SrSbAs2 in C2/m, (001) surface; r2SCAN+rVV10; E_surf: 0.47 J/m²
BaBeB5 in P4mm; DFT-r2SCAN; modulus of rigidity (G): 97 GPa; Young's modulus: 229 GPa